DFT results

1. cubic InP (No. 216), uniaxial deformation normal to the (110) planes, Poisson effect suppressed: DFT-r2SCAN bond distance r_In–P (bond with the largest elongation, ε$_{tensile}$ = 0%) 2.558 angstrom, bond distance r_In–P (bond with the largest elongation, ε$_{tensile}$ = 1.2%) 2.572 angstrom, bond distance r_In–P (bond with the largest elongation, ε$_{tensile}$ = 3%) 2.594 angstrom, bond distance r_In–P (bond with the largest elongation, ε$_{tensile}$ = 6%) 2.634 angstrom, bond distance r_In–P (bond with the largest elongation, ε$_{tensile}$ = 9%) 2.679 angstrom, bond distance r_In–P (bond with the largest elongation, ε$_{tensile}$ = 12%) 2.728 angstrom